Computed values

Q: What does DFT-r2SCAN give for Sr2Hf3O8 (C2/m, monoclinic)?
A: The mean distance from Sr to its 6 nearest neighbours is 2.538 Å.

Task: estimate the DFT-r2SCAN result for BaSr3SSe3 (Pmmm).
Answer: mean distance from Sr to its 6 nearest neighbours 3.146 Å